Calculated properties

PBEsol predicts that Ti2Co2Al in Immm has a Debye temperature (elastic) of 447.0 K.
BEEF-vdW predicts that Zr2In in P63/mmc has a near-Fermi-level density of states (DOS, window half-width ≈ 0.4 eV) of 1.080 states/eV per atom.
SCAN+rVV10 gives orthorhombic titanium gallium silicide (TiGaSi) in Cmcm, no. 63 a near-Fermi-level density of states (DOS, window half-width ≈ 0.2 eV) of 0.482 states/eV per atom.
r2SCAN predicts that rhombohedral beryllium bismuth oxide (BeBiO3) in R3, no. 146 has an effective mass of electrons of 2.44 mₑ.
MACE-MPA-0 (machine-learned potential) gives hexagonal intermetallic TiMg2 in P6/mmm, no. 191 a polycrystalline shear modulus in the Voigt-Reuss-Hill approximation of 36.64 GPa, an isotropic Young's modulus in the Voigt–Reuss–Hill (VRH) scheme of 93.14 GPa, an elastic constant C11 of 135.2 GPa, an elastic constant C12 of 50.94 GPa, an elastic constant C13 of 33.54 GPa and an elastic constant C33 of 110.2 GPa.
r2SCAN gives tetragonal beryllium cadmium selenide (BeCdSe2) in P-4m2, no. 115 a mass density of 5.150 g/cm3, an average nearest-neighbor distance of 2.374 angstrom, an average distance between Be and its 4 nearest neighbours of 2.290 angstrom and an average distance between Cd and its 4 nearest neighbours of 2.626 angstrom.
HSE06 gives Sr2Ru2NiIrAs4 in C222 a theoretical band gap of 0.00 eV.
HSE06 gives monoclinic silver gold bismuth oxide (AgAuBi2O4) in C2/m, no. 12 a volume per atom of 18.5 Å³/atom.